Zn0.9375Mg0.0625S0.25Te0.75/Zn0.6875Cd0.3125S0.125Se0.625Te0.25 on InP(001) | HSE06 with spin–orbit coupling | conduction band discontinuity ΔE_c (positive if higher in the second layer): -0.564 eV | valence band discontinuity ΔE_v (positive if higher in the first layer): 0.365 eV | calculated bandgap of the first layer: 1.833 eV | calculated bandgap of the second layer: 1.634 eV
Al0.4375Ga0.5625As0.125P0.875–GaP heterointerface grown on GaP(001) | HSE06 with spin–orbit coupling | conduction band discontinuity ΔE_c (positive if higher in the second layer): 0.265 eV | valence band discontinuity ΔE_v (positive if higher in the first layer): -0.140 eV | calculated bandgap of the first layer: 2.093 eV | calculated bandgap of the second layer: 2.218 eV
Al0.3125Ga0.6875As0.5Sb0.5–AlxGa1−xSb (x = 0.1875) heterointerface grown on InP0.6875Sb0.3125(001) | HSE06 with spin–orbit coupling | conduction band discontinuity ΔE_c (positive if higher in the second layer): 0.270 eV | valence band discontinuity ΔE_v (positive if higher in the first layer): -0.208 eV | calculated bandgap of the first layer: 0.749 eV | calculated bandgap of the second layer: 0.810 eV
GaAs/In0.0625Al0.1875Ga0.75As on GaAs(001) | HSE06 with spin–orbit coupling | conduction band discontinuity ΔE_c (positive if higher in the second layer): 0.075 eV | valence band discontinuity ΔE_v (positive if higher in the first layer): 0.077 eV | calculated bandgap of the first layer: 1.304 eV | calculated bandgap of the second layer: 1.456 eV
AlAs–AlAs1−xSbx (x = 0.125) heterointerface grown on GaAs(110) | HSE06 with spin–orbit coupling | conduction band discontinuity ΔE_c (positive if higher in the second layer): -0.055 eV | valence band discontinuity ΔE_v (positive if higher in the first layer): -0.315 eV | calculated bandgap of the first layer: 1.969 eV | calculated bandgap of the second layer: 1.599 eV
NaTaO3–LaxBi1−xScO3 (x = 0.5) heterointerface grown on GdScO3(001) | a dielectric-dependent hybrid with spin–orbit coupling (remark: this method failed a lab check: barrier for electrons) | conduction band discontinuity ΔE_c (positive if higher in the second layer): 0.521 eV
PbHfxSn1−xO3 (x = 0.5)–PbSnO3 heterointerface grown on PbSnO3(001) | a dielectric-dependent hybrid with spin–orbit coupling (remark: this method failed a lab check: barrier for electrons) | conduction band discontinuity ΔE_c (positive if higher in the second layer): -0.792 eV
AlAs–AlAs1−xPx (x = 0.6875) heterointerface grown on AlAs(110) | HSE06 with spin–orbit coupling | conduction band discontinuity ΔE_c (positive if higher in the second layer): -0.213 eV | valence band discontinuity ΔE_v (positive if higher in the first layer): 0.192 eV | calculated bandgap of the first layer: 1.992 eV | calculated bandgap of the second layer: 1.971 eV
Al0.75Ga0.25N/Al0.875Ga0.125N on GaN(0001) | HSE06 with spin–orbit coupling | conduction band discontinuity ΔE_c (positive if higher in the second layer): 0.207 eV | calculated bandgap of the first layer: 4.544 eV | calculated bandgap of the second layer: 4.799 eV
Na0.5Ag0.5TaO3/NaTaO3 on SrTiO3(001) | a dielectric-dependent hybrid with spin–orbit coupling (remark: this method failed a lab check: barrier for electrons) | conduction band discontinuity ΔE_c (positive if higher in the second layer): 0.116 eV
InxGa1−xP (x = 0.375)–GaAs heterointerface grown on GaAs(001) | HSE06 with spin–orbit coupling | conduction band discontinuity ΔE_c (positive if higher in the second layer): -0.226 eV | valence band discontinuity ΔE_v (positive if higher in the first layer): -0.421 eV | calculated bandgap of the first layer: 1.951 eV | calculated bandgap of the second layer: 1.304 eV
InP–InAs1−xPx (x = 0.3125) heterointerface grown on InP(001) | HSE06 with spin–orbit coupling | conduction band discontinuity ΔE_c (positive if higher in the second layer): -0.324 eV | valence band discontinuity ΔE_v (positive if higher in the first layer): -0.429 eV | calculated bandgap of the first layer: 1.384 eV | calculated bandgap of the second layer: 0.631 eV
β-AlxIn1−xGaO3 (x = 0.75)–β-(AlxGa1−x)2O3 (x = 0.375) heterointerface grown on β-Ga2O3(001) | a dielectric-dependent hybrid with spin–orbit coupling | conduction band discontinuity ΔE_c (positive if higher in the second layer): 0.207 eV | calculated bandgap of the first layer: 5.496 eV | calculated bandgap of the second layer: 5.714 eV
GaAs–Al0.9375Ga0.0625As0.75P0.25 heterointerface grown on GaAs(001) | HSE06 with spin–orbit coupling | conduction band discontinuity ΔE_c (positive if higher in the second layer): 0.002 eV | valence band discontinuity ΔE_v (positive if higher in the first layer): 0.630 eV | calculated bandgap of the first layer: 1.304 eV | calculated bandgap of the second layer: 1.936 eV
β-Al1.25In0.25Ga0.5O3–β-(AlxGa1−x)2O3 (x = 0.625) heterointerface grown on β-Al0.75Ga1.25O3(−201) | a dielectric-dependent hybrid with spin–orbit coupling | conduction band discontinuity ΔE_c (positive if higher in the second layer): 0.271 eV | calculated bandgap of the first layer: 6.052 eV | calculated bandgap of the second layer: 6.578 eV
AlP–AlAs1−xPx (x = 0.625) heterointerface grown on AlP(001) | HSE06 with spin–orbit coupling | conduction band discontinuity ΔE_c (positive if higher in the second layer): 0.031 eV | valence band discontinuity ΔE_v (positive if higher in the first layer): -0.328 eV | calculated bandgap of the first layer: 2.250 eV | calculated bandgap of the second layer: 1.952 eV
KTaO3–SrxPb1−xZrO3 (x = 0.5) heterointerface grown on Ba0.5Ca0.5Zr0.5Sn0.5O3(001) | a dielectric-dependent hybrid with spin–orbit coupling (remark: this method failed a lab check: barrier for electrons) | conduction band discontinuity ΔE_c (positive if higher in the second layer): 1.490 eV
AlAs1−xPx (x = 0.8125)–AlP heterointerface grown on GaP(001) | HSE06 with spin–orbit coupling | conduction band discontinuity ΔE_c (positive if higher in the second layer): -0.002 eV | valence band discontinuity ΔE_v (positive if higher in the first layer): 0.177 eV | calculated bandgap of the first layer: 2.029 eV | calculated bandgap of the second layer: 2.204 eV
MgS1−xTex (x = 0.6875)–Hg0.5Zn0.25Mg0.25Se heterointerface grown on GaSb(001) | HSE06 with spin–orbit coupling | conduction band discontinuity ΔE_c (positive if higher in the second layer): -1.768 eV | valence band discontinuity ΔE_v (positive if higher in the first layer): 0.058 eV | calculated bandgap of the first layer: 2.700 eV | calculated bandgap of the second layer: 0.990 eV
ZnSe–CdxMg1−xS (x = 0.125) heterointerface grown on GaAs(001) | HSE06 with spin–orbit coupling | conduction band discontinuity ΔE_c (positive if higher in the second layer): 0.323 eV | valence band discontinuity ΔE_v (positive if higher in the first layer): 1.409 eV | calculated bandgap of the first layer: 2.318 eV | calculated bandgap of the second layer: 4.050 eV
AlxGa1−xAs (x = 0.9375)–AlAs1−xPx (x = 0.375) heterointerface grown on Al0.9375Ga0.0625As(001) | HSE06 with spin–orbit coupling | conduction band discontinuity ΔE_c (positive if higher in the second layer): -0.227 eV | valence band discontinuity ΔE_v (positive if higher in the first layer): 0.149 eV | calculated bandgap of the first layer: 1.990 eV | calculated bandgap of the second layer: 1.911 eV
AlSb–In0.625Al0.375As0.4375Sb0.5625 heterointerface grown on GaSb(001) | HSE06 with spin–orbit coupling | conduction band discontinuity ΔE_c (positive if higher in the second layer): -0.622 eV | valence band discontinuity ΔE_v (positive if higher in the first layer): -0.097 eV | calculated bandgap of the first layer: 1.456 eV | calculated bandgap of the second layer: 0.737 eV
MgS0.3125Se0.25Te0.4375–Cd0.3125Mg0.6875S0.5625Te0.4375 heterointerface grown on GaSb(110) | HSE06 with spin–orbit coupling | conduction band discontinuity ΔE_c (positive if higher in the second layer): -0.429 eV | valence band discontinuity ΔE_v (positive if higher in the first layer): -0.165 eV | calculated bandgap of the first layer: 2.751 eV | calculated bandgap of the second layer: 2.158 eV
ZnTe–In0.375Al0.625P0.25Sb0.75 heterointerface grown on GaSb(110) | HSE06 with spin–orbit coupling (remark: this method failed a lab check: barrier for electrons) | conduction band discontinuity ΔE_c (positive if higher in the second layer): -0.212 eV